DFT results

rVV10 run on CrIBr2 (space group C2), spins ferromagnetic finished: largest single-site spin moment (m_max) = 2.910 μ_B
rVV10 run on orthorhombic Br2Cr2OS (space group Pmmn), 1.5 GPa finished: largest single-site spin moment (m_max) = 2.675 μ_B
optB88-vdW+U run on Pu2O2S (space group P-3m1), +2.4% uniaxial strain along [0001], other dimensions held finished: largest single-site spin moment (m_max) = 5.067 μ_B
BEEF-vdW run on monoclinic manganese rhodium chloride (MnRhCl6) (space group C2), UUD spin structure finished: largest single-site spin moment (m_max) = 3.789 μ_B, energy difference ΔE with respect to the FM-initialised solution = 0.553 meV per Mn atom